Calculated properties

Q: What does RPBE give for the (111) surface of TaWB2 (space group Amm2)?
A: The adsorption energy of whole H2O in RPBE is -0.66 eV.

Q: What does RPBE give for the (110) surface of PdIn2 (space group Fm-3m) (slab: large) (remark: relaxed again to a volume 9% larger than its try's)?
A: The adsorption energy of O by RPBE is 0.73 eV.